Calculated properties

VAu (space group P4/nmm), neutral point defect Au_{V}, 32-atom cell, V-rich | r2SCAN+rVV10 | energy of formation 0.27 eV
MgLa2CBi (space group P4/mmm), neutral point defect C_{Bi}, 40-atom cell, from the pure elements | r2SCAN meta-GGA (remark: doubtful) | energy of formation 4.74 eV
RbMg4P2As (space group P4/mmm), neutral point defect V_{Mg}, 32-atom cell, from the pure elements | TPSS (remark: doubtful: it includes the strain energy of another functional's geometry) | energy of formation 3.10 eV
B4N3P (space group Amm2), neutral point defect V_{P}, 64-atom cell, from the pure elements | HSE06 hybrid DFT (remark: doubtful: it includes the strain energy of another functional's geometry) | energy of formation 1.48 eV
BaHBr2 (space group P2/m), neutral point defect V_{Ba} (16-fold site), 32-atom cell, from the pure elements | SOGGA (remark: doubtful: it includes the strain energy of another functional's geometry) | energy of formation 8.98 eV
LaTl2P2S7 (space group C2/m), neutral P vacancy (next to 4 S), 24-atom cell, from the pure elements | PET-OMat-S (machine-learned potential) | energy of formation 3.00 eV
AuCu5 (space group Cmmm), neutral point defect V_{Cu} (site 1 of 3), 36-atom cell, Au-rich | PET-MAD-S 1.6 (machine-learned potential) | energy of formation 0.75 eV
In3Ga2N5 (space group R3m), neutral Ga-on-In antisite (site 2 of 3), 30-atom cell, from the pure elements | vdW-DF3-opt1 (remark: doubtful: it includes the strain energy of another functional's geometry) | energy of formation -1.19 eV
ScRhCu4 (space group F-43m), neutral point defect Sc_{Cu}, 24-atom cell, from the pure elements | MACE-MPA-0 (machine-learned potential) | energy of formation -0.02 eV
In3AlNP3 (space group R3m), neutral point defect V_{Al} (site 2 of 2), 48-atom cell, from the pure elements | HSE06 hybrid DFT (remark: doubtful: it includes the strain energy of another functional's geometry) | energy of formation 3.58 eV
Ga3N2As (space group P3m1), neutral As vacancy (site 1 of 2), 36-atom cell, from the pure elements | r2SCAN meta-GGA | energy of formation -1.64 eV
NaCu4S4 (space group P-3m1), neutral point defect V_{Na}, 36-atom cell, from the pure elements | r2SCAN meta-GGA | energy of formation 2.04 eV
LaIrSbO (space group P4/nmm), neutral point defect Ir_{La}, 32-atom cell, from the pure elements | r2SCAN+SOC | energy of formation 7.01 eV
LiYF4 (space group I41/a), neutral point defect V_{Y}, 24-atom cell, from the pure elements | r2SCAN+D3(BJ) (remark: doubtful: the cell, or its vacuum, may be too small for this result) | energy of formation 21.04 eV
ScAlN2 (space group Pmm2), neutral Al vacancy (site 1 of 3), 48-atom cell, from the pure elements | r2SCAN-L (remark: doubtful: it includes the strain energy of another functional's geometry) | energy of formation 6.78 eV
Hf3CuZn8 (space group Cm), neutral Zn vacancy (site 2 of 4), 36-atom cell, from the pure elements | r2SCAN+SOC (remark: doubtful: it includes the strain energy of another functional's geometry) | energy of formation 1.81 eV
Ta4Al3 (space group P6/mmm), neutral Ta vacancy (15-fold site), 28-atom cell, Al-rich | r2SCAN meta-GGA | energy of formation 2.66 eV
BaPd4B (space group Pnma), neutral point defect Pd_{i}, 24-atom cell, from the pure elements | r2SCAN meta-GGA | energy of formation 2.41 eV
Nb2Mn3Rh (space group P63/mmc), neutral Nb-on-Rh antisite, 36-atom cell, from the pure elements | r2SCAN meta-GGA | energy of formation 1.70 eV
K2ThF6 (space group P-62m), neutral point defect V_{K}, 27-atom cell, from the pure elements | r2SCAN meta-GGA | energy of formation 7.40 eV
ordered Zr2.5Ti0.5Zn2 (space group P4/mmm), neutral point defect V_{Zn} (site 1 of 2), 40-atom cell, from the pure elements | DFT (PBEsol) | energy of formation 1.69 eV
Ga2AlB5N8 (space group Pm), neutral point defect V_{N} (site 5 of 8), 32-atom cell, from the pure elements | HSE06 hybrid DFT (remark: doubtful: it includes the strain energy of another functional's geometry) | energy of formation 6.67 eV
KBaSb (space group P31m), neutral point defect Ba_{i}, 27-atom cell, from the pure elements | MACE-MPA-0 (machine-learned potential) | energy of formation 1.13 eV
NbSi3C4 (space group Pm), neutral C-on-Si antisite (site 1 of 6), 32-atom cell, from the pure elements | DFT (PBEsol) | energy of formation 4.55 eV
ScIrCoIn (space group F-43m), neutral point defect Sc_{In}, 32-atom cell, from the pure elements | PET-MAD-S 1.6 (machine-learned potential) | energy of formation -0.91 eV
Rb2AgBr3Cl (space group Amm2), neutral point defect V_{Ag}, 28-atom cell, from the pure elements | AM05 | energy of formation 1.80 eV
Mg3CdS2Se2 (space group Cmm2), neutral point defect V_{Se}, 32-atom cell, from the pure elements | DFT (PBEsol) | energy of formation 3.27 eV
Ba2Ti2O5 (space group P4/mmm), neutral point defect Ba_{Ti}, 36-atom cell, from the pure elements | r2SCAN+SOC (remark: doubtful: it includes the strain energy of another functional's geometry) | energy of formation 2.15 eV
Ca2SnS4 (space group Ama2), neutral point defect Sn_{Ca} (5-fold site), 28-atom cell, from the pure elements | r2SCAN+rVV10 | energy of formation 4.09 eV
TiSn2PtSe8 (space group P1), neutral point defect Ti_{Sn} (site 1 of 2), 24-atom cell, from the pure elements | PET-OMAD-S (machine-learned potential) (remark: doubtful: it includes the strain energy of another functional's geometry) | energy of formation -1.30 eV
Ti2NbCo3 (space group Imma), neutral Co-on-Ti antisite (12-fold site), 24-atom cell, from the pure elements | SevenNet-l3i5 (machine-learned potential) | energy of formation 0.26 eV
Pd8Zn2As (space group Immm), neutral point defect V_{Zn}, 33-atom cell, from the pure elements | HSE06 hybrid DFT (remark: doubtful: it includes the strain energy of another functional's geometry) | energy of formation 2.84 eV